Calculated properties

* trigonal AlRu3Si2 (P-3m1, no. 164): GGA-PBE (remark: doubtful: it includes the strain energy of another functional's geometry) mixing enthalpy with respect to Pm-3m RuAl and Pm-3m RuSi -58.42 meV per atom